Computed values

Calculations on SrThSc2Si2 in No. 107 with PBEsol yield a V/N of 24.3 Å³/atom.
With r2SCAN+D4, we obtain for W2O5Cl2 in Fmm2 a V/N of 17.8 Å³/atom.
With r2SCAN+rVV10, we obtain for Cu2B3N3I2 in No. 150 a V/N of 17.1 Å³/atom.
With r2SCAN+rVV10, we obtain for calcium chloride hydroxide (Ca(OH)Cl) in No. 186 a V/N of 15.6 Å³/atom.
Calculations on Cu2Zn2S3 in No. 8 with r2SCAN yield a V/N of 18.7 Å³/atom.
Calculations on Lu3Mg2Sb3O14 in R-3m with r2SCAN yield a V/N of 11.8 Å³/atom.
Calculations on Ba2CaCrO6 in No. 225 with r2SCAN+U yield a V/N of 13.8 Å³/atom.
With r2SCAN, we obtain for Pt3Ga2Al4 in No. 139 a V/N of 17.2 Å³/atom.